{"compound": "hydroxylated (101) face of α-cristobalite SiO₂ with 4.9 OH nm⁻² present as single silanols", "system": "those unreacted O-H bonds that were held in place (4 per cell) around the step O-H* + SiMe3(NEt2) → O-SiMe2(NEt2)* + CH4, 1.6 nm² per periodic cell", "method": "finite-field PBEsol", "remark": "not checked against measurements; each bond is taken as a local mode", "total IR absorption intensity of these bonds' stretches in the step's initial state (E-field along the surface normal) [km/mol]": 24}